First-principles data

| compound | space group | case | method | remark | result |
|---|---|---|---|---|---|
| NbS2 | P6_3mc | - | LDA (VWN) | - | density of states within about 0.2 eV of the Fermi level 0.557 states/eV per atom |
| HfTiGe2Si2 | F222 | neutral silicon vacancy (V_{Si}), 36-atom cell, from the pure elements | DFT-PBEsol | - | formation energy 2.41 eV |
| GeSi5N8 | I-4 | S substituting for N (next to 1 Ge and 2 Si), 1 in 16 | PW91 | doubtful: it includes the strain energy of another functional's geometry | substitution energy 4.46 eV |
| ZrCo6Ge6 | P6/mmm | - | DFT-PBE | - | formation energy -0.32 eV per atom |
| BaSrTi2O6 | Fm-3m | - | r2SCAN+rVV10 | doubtful: it includes the strain energy of another functional's geometry | formation energy -3.50 eV per atom |
| HfTaPtSe6 | Cm | - | PBE+D3(BJ) | - | formation energy -0.75 eV per atom |
| CuI | P3m1 | two-dimensional (2D) nanosheet, 1 layer | r2SCAN+D3(BJ) | - | mean distance to the nearest neighbour 2.581 Å; height between the outermost atoms 3.816 Å; lattice constant a 4.104 Å |
| TaVO5 | P2_1/m | - | DFT-PBEsol | - | computed band gap 1.57 eV |
| GaBi | P4/nmm | (100) surface, 11.7 Å film | MS2 | - | density of states within about 0.2 eV of the Fermi level 0.451 states/eV per atom |
| Ni3Fe | - | (111) film, about 10 Å thick, with Pt for the outermost Ni | LDA (VWN) | - | density of states within about 0.2 eV of the Fermi level 0.864 states/eV per atom; largest spin moment on one atom 2.903 μB |
| GaAlN2 | Pmc2_1 | (010) surface, 5.5 Å film | HSE06@PBE | - | electron affinity 3.24 eV |
| TiNbO4 | - | (100) surface slab, about 10 Å thick ({110} on the underlying tetragonal axes), with Se for the outermost O | DFT-r2SCAN | - | magnetic moment 0.14 μB per atom |
| Be2YTaSi2 | P-3m1 | neutral native beryllium interstitial (Be_{i}), 24-atom cell | LAK | - | density of states within about 0.4 eV of the Fermi level 0.234 states/eV per atom |
| TiSiC2 | P3m1 | neutral carbon vacancy (V_{C}) (site 2 of 6), 36-atom cell | DFT-r2SCAN | - | mean outward shift of the defect site's first shell of neighbours -0.023 Å; largest shift of a host atom 0.075 Å |
| LuScSi2O7 | C2 | neutral silicon vacancy (V_{Si}), 33-atom cell | r2SCAN+rVV10 | - | net spin moment of the cell 4 μB; largest spin moment on one atom 0.871 μB |
| cubic CdF2 | - | (111) surface, 9.5 Å film | PET-MAD-S 1.6 (machine-learned potential) | - | surface energy 0.50 J/m² |